Simulation summary

- tetragonal MgIrZn2 in I4/mmm, No. 139: r2SCAN mass density 10.09 g/cm3, signed distance to the hull of all other phases (positive above) 30 meV per atom, cohesive energy 3.28 eV/atom, total density of states (TDOS) at E_F 0.34 per eV per atom
- orthorhombic Ca3Fe2O5Cl2 in Cmme, No. 67: r²SCAN+U V/N 14.5 Å³ per atom
- rhombohedral BeZr6I12 in R-3, No. 148: r²SCAN+rVV10 mass density 5.54 g/cm3, signed distance to the hull of all other phases (positive above) -46 meV per atom, cohesive energy 4.06 eV/atom
- tetragonal MgMn5As4 in P-4m2, No. 115: r2SCAN V/N 21.2 Å³ per atom